Computed values

We ran HSE06 on the (010) surface of Nb2WTiO8 (Cmmm) (10.3 Å film) (remark: doubtful: it includes the strain energy of another functional's geometry) and found that its surface energy σ is 1.17 J m⁻².
When BaAuO2 (P6_3/mmc, #194) is calculated with r2SCAN, the unit-cell edge length a is 4.224 Å and the unit-cell edge length c is 12.04 Å.
We ran HSE06 on neutral Zn on the Cu site (13-fold site) in Cu7Zn2 (P-62m, #189) (supercell size: 27 atoms, chemical potential limit: Zn-rich) (remark: doubtful: it includes the strain energy of another functional's geometry) and found that its defect formation energy is -0.07 eV.
We ran DD-r2SCANH on a Ca-on-Ba substitution in tetragonal barium titanium oxide (site fraction 1/8) and found that its calculated width of the largest electronic gap close to E_F is 3.619 eV and its calculated E_LUMO − E_HOMO is 3.619 eV. As measured, undoped BaTiO3 (tetragonal, P4mm) has a band gap of 3.2 eV (approximate).
When a nanosheet of Ta2BSe2 (R-3m, #166) (1-layer) is calculated with rVV10, the vacuum work function is 5.29 eV.
When a nanosheet of NaCN4H3O (Pmma, #51) (1-layer) is calculated with GW (G0W0 from r2SCAN) (remark: doubtful), the calculated E_g is 8.56 eV.
We ran r2SCAN on a neutral Y vacancy in Ca2YCu2 (P4/mbm) (30-atom cell) and found that its avg. 1NN radial relaxation around the defect (+ outward, − inward) is 0.173 Å and its max. displacement of host atoms is 0.254 Å.
When Nb3VTe8 (R-3m, #166) is calculated with r2SCAN+D3(BJ) (remark: not the ground state), the calculated E_g is 0.00 eV.
When a neutral Cd self-interstitial in CdPd3O4 (Pm-3n, #223) (32-atom supercell, referenced to the pure elements) is calculated with rev-vdW-DF2 (remark: doubtful: it includes the strain energy of another functional's geometry), the defect formation energy is 5.50 eV.
We ran r2SCAN+D3(BJ) on BiSbSSe2 (Pm, #6) and found that its atomic volume is 27.1 Å³/atom.
We ran PBE0 on stannite CZGSe (I-42m, #121) and found that its calculated E_LUMO − E_HOMO is 1.473 eV.
We ran HSE06 on a (100) film of PtTe5 (about 10 Å thick, with S for the outermost Te) and found that its average DOS within approximately ±0.2 eV of the Fermi level is 0.280 states/eV per atom.
When the (010) surface of ZrGe (Cmcm) (20.1 Å film) is calculated with vdW-DF-cx, the average DOS within approximately ±0.2 eV of the Fermi level is 0.524 states/eV per atom.
We ran PBEsol+DMFT on the (101) surface plane of NdCo2P2 (I4/mmm, #139) (slab thickness = 7.1 Å) and found that its largest screened d-shell local moment in the paramagnetic phase is 0.122 μ_B, its max. instantaneous d moment is 1.377 μ_B and its mass enhancement m*/m is 1.216.
When the (100) surface plane of NbCuAl (I4mm, #107) (slab thickness = 8.6 Å) is calculated with BEEF-vdW, the average DOS within approximately ±0.2 eV of the Fermi level is 0.370 states/eV per atom.
When Au3Sn2 (Fdd2) is calculated with LDA, the average DOS within approximately ±0.2 eV of the Fermi level is 0.298 states/eV per atom.